Computed values

compound, system, theory, remark, result
"freestanding ZrO2 membrane with (111) faces and 10 cation layers, derived from the polar oIII polymorph (Pca2_1)", "polar direction c, 46 Å² surface cell with 1 H⁺ attached to the negative face and 1 OH⁻ to the positive face", r2SCAN+rVV10, not checked against measurements; sensitive to the arrangement of H, "vacuum-level shift on going from the negatively to the positively polarised face 0.62 eV; IE shift vs. bare film (from bulk E_v, avg. of both faces) -0.76 eV"
amorphous Si3N4 with 4.3 NH2 and 4.3 NH per nm², "reaction Mo(CO)6 → MoC6O6(NH2)* (in which the surface's Si-N bond parts, with what it took from the surface in brackets) at a full inhibitor layer of trichloro(propyl)silane (bound by Si(nPr)Cl3 + H* → SiC3H7Cl2* + HCl; 2.6 per nm²), 1.16 nm² cell", r2SCAN+rVV10, not checked against measurements; a higher saddle may lie on the way; an unconfirmed saddle; its edge-sharing tetrahedra may be unusually reactive; one patch of a glass that a learned potential made; the slab has a lower form, "transition-state energy relative to the separated reactants 2.65 eV; activation barrier relative to the adsorbed state 3.26 eV; transition-state destabilization by the inhibitor (positive if raised), inhibited minus uninhibited surface at their respective best sites 1.66 eV"